r2SCAN molecular dynamics run on hydroxylated m-HfO2(-111) slab, 2.3 OH nm⁻² terminal and 2.3 OH nm⁻² bridging, after exchanging 4.6 OH per nm² for Cl, one impact of a neutral 25 eV Ar atom, θ = 0°, impact point 0.1 Å from the uppermost Hf atom, impact parameter 1.97 Å to an Cl at +1.2 Å and 0.10 Å to an Hf at −0.3 Å relative to the top, Ts = 0 K, depth positive below the highest host atom, negative above (remark: the total energy wasn't well conserved; one trajectory, not a mean) finished: gain in potential energy (at 369.7 fs) = 6.22 eV